Calculated properties

Crystal & Case & Theory & Remark & QTAIM charge of the reacting Pd atom in the transition state [e] & QTAIM charge of the reacting C atom in the transition state [e] & QTAIM charge of the reacting Cl atom in the transition state [e] \\
\hline
clean (111) surface of palladium & etch step CCl4(g) → CCl3 (on 2 Pd) + Cl (on 3 Pd), where the CCl3 is held only through its Cl, with no bond from its C to the surface (CCl4 breaking its C-Cl bond), periodic surface cell, 1.05 nm² in area & r2SCAN+rVV10 & r2SCAN+rVV10's magnetism here may be an artefact & 0.05 & 0.46 & -0.21 \\